Simulation summary

formula	system	method	remark	result
Si-terminated PtSi(011) surface with one Si atom at 1.9 Å depth replaced by B	axes b < a < c	rev-vdW-DF2	-	B z-coordinate relative to the top atoms of the clean slab (positive towards vacuum) -1.13 Å; shift of B from its lattice site 0.74 Å; d<sub>min</sub>(B–Pt) 2.20 Å; d<sub>min</sub>(B–Si) 2.34 Å; Bader charge of the boron atom 0.21 e; largest host-lattice atomic displacement u<sub>max</sub> 0.27 Å
proton bound to O at the 180° domain wall on (100) in tetragonal BaTiO3	with a and b clamped to SrTiO3, charge +1, defect at (0.5, 0.5, 0) of the non-polar parent's cell, one defect per 65 Å² of wall, wall moving held flat	LDA on r²SCAN+rVV10 geometries	not checked against measurements; uncorrected for its images' field, which can attract the wall; may not be converged with the cell's length	barrier to the wall stepping through the defect in the more favorable direction 0.170 eV; energy barrier for the domain wall to step through the defect in the harder direction 0.182 eV; maximum cumulative energy rise as the domain wall passes the defect, easier direction 0.381 eV; overall barrier to wall passage through the defect, higher-barrier direction 0.381 eV
Cu<sub>2</sub>O(100) representing native copper oxide (bridging OH density 5.6 nm⁻²) versus a-SiO<sub>2</sub> (OH density 4.1 nm⁻²)	initial uptake of bis(cyclopentadienyl)dihydridomolybdenum with no inhibitor, precursor at 10 Pa	transition-state theory on HSE06-D3(BJ)//r²SCAN+rVV10 (no better than guessing on published processes)	r2SCAN+rVV10 missed its lab check on sticking probabilities; first steps on ideal surfaces, not a film's selectivity; one patch of a glass that a learned potential made; the limits are for a further step that takes 1 s or no time; the slab has a lower form; this approach missed its lab check on selectivity; uptake on SiO2 may be too high; uptake on oxidised Cu may be too low	lower-bound estimate of the decadic logarithm of the uptake-rate ratio of oxidised Cu to SiO<sub>2</sub> at 150 °C -17.1; lower-bound estimate of the decadic logarithm of the uptake-rate ratio of oxidised Cu to SiO<sub>2</sub> at 250 °C -9.5; log10 of the oxidized-Cu/SiO<sub>2</sub> uptake rate ratio, upper limit, at 150 °C -9.1; log10 of the oxidized-Cu/SiO<sub>2</sub> uptake rate ratio, upper limit, at 250 °C -7.4
CH<sub>3</sub>CH<sub>2</sub>CHC* → CH<sub>3</sub>CHCHC* + H* on Ir(111)	-	RPBE//rev-vdW-DF2	not checked against measurements	energy of reaction with all species adsorbed separately 0.26 eV
InGaZnO<sub>4</sub> in a low-density amorphous state at 4.75 g/cm³	Zn atom (bonded to 4 O; 3.30 Å from the defect) at an O vacancy holding one H (charge +1; as H on metal; the missing O was bonded to 2 In and 1 Ga; nearest metals Ga at 1.7 Å, In at 2.1 Å, Zn at 3.3 Å, In at 3.4 Å and In at 3.6 Å)	HSE06 on r²SCAN geometries	such values missed their lab check; a learned potential made the glass; includes a lasting rearrangement of the glass	C_Q(⁶⁷Zn) -31.6 MHz
interstitial oxygen in an m-HfO<sub>2</sub>(010) stack contacted on both sides by Pt(111) electrodes	2.9 Å inside the electrode from interface 1, 9.4×10¹³ per cm²	HSE06	one site in one model; run without spin	charge state of the O atom by Bader charge partitioning -0.85 e
[Fe(C<sub>2</sub>H<sub>4</sub>NO<sub>2</sub>)<sub>2</sub>(H<sub>2</sub>O)<sub>2</sub>]⁺ cation in water	octahedral, sextet, ligand bound by 2 amine N and 2 carboxyl O; ligand, in any protonation state: glycinate	ωB97M-V/SMD//B3LYP-D4 with no outer waters	-	energy of the highest occupied molecular orbital -10.081 eV; E<sub>LUMO</sub> (possibly a diffuse state) -1.351 eV; solvation free energy (continuum model) -444.6 kJ mol⁻¹; electric dipole moment with respect to the center of mass 21.07 D
interstitial Mo in amorphous Si<sub>2</sub>N<sub>2</sub>O	charge 0, mean over cells' lowest sites	PBEsol on r²SCAN geometries	not checked against measurements; a learned potential made the glass; the guest binds to a flaw of the glass in some cells; the glass settled further in some cells; this method may prefer other sites	dissolution energy relative to bulk Mo 3.15 eV; solution energy with a gas-phase Mo atom as reference -3.97 eV
hydroxylated monoclinic HfO<sub>2</sub>(-111) with 2.3 terminal and 2.3 bridging OH/nm²	reaction O-H* + SiH3(NSi2H6) → O-SiH3* + disilazane (first ligand exchange), 1.31 nm² cell	ωB97M-V//r²SCAN+rVV10	not checked against measurements; a more strongly bound state lies off this path	E<sub>ads</sub> of the unreacted molecule (negative = bound) -1.02 eV
isolated H⁰–Sn⁰ atom pair	lowest electronic state found, relative to the separate atoms	scalar-relativistic ωB97M-V	not checked against measurements	interaction potential at an internuclear distance of 1.2 Å 1.664 eV; interaction potential at an internuclear distance of 1.3 Å -0.212 eV; interaction potential at an internuclear distance of 1.4 Å -1.397 eV
Si-doped 180° (010) domain wall (Si on the Hf site) in the polar orthorhombic Pca2_1 phase of Hf<sub>0.5</sub>Zr<sub>0.5</sub>O<sub>2</sub>	with the tetragonal pattern kept and the polar layers in register, cations ordered in planes that alternate along c, charge 0, defect at (0, 0, 0) of the non-polar parent's cell, one defect per 53 Å² of wall, wall moving with oxygen staying in its cation tetrahedron	HSE06 on r²SCAN+rVV10 geometries	not checked against measurements	energy barrier for moving the defect-free domain wall over the same wall area 0.145 eV
Nb_Mo with an adjacent Te vacancy in freestanding single-layer 2H-MoTe<sub>2</sub>	-	r²SCAN+rVV10	the carrier is lower when delocalised; such values missed their lab check	(+/0) defect level above the top of the valence band -0.25 eV; (+/0) defect level below the bottom of the conduction band 1.42 eV; CTL (+1/0) w.r.t. vacuum -5.32 eV